DFT results

crystal & method & remark & result \\
\hline
2D heterostructure MoSe2/ZrS2 & r2SCAN+rVV10 with HSE06 band edges & this method failed a lab check: barrier for holes & Ev(bottom layer) - Ev(top layer) -1.317 eV \\
Gd3Si5 on Si(111), with segregated Sb & r2SCAN with HSE06 band edges & this method failed its lab check; 4f levels left out & n-type SBH 0.04 eV; p-type SBH 1.08 eV \\
BaZrO3 (100)/Ru (10-10) interface & r2SCAN+rVV10 & an idealized interface; this method failed its lab check & clamped-ion inverse interface capacitance -2.3 m²/F; extra SiO₂-equivalent thickness with electronic screening only -0.8 Å \\
Fm-3m LiI(100) on Pnma Ca2Ge(100) & r2SCAN+rVV10 with HSE06 band edges & - & Ev(film) - Ev(substrate) -3.09 eV; Ec(film) - Ec(substrate) 1.17 eV \\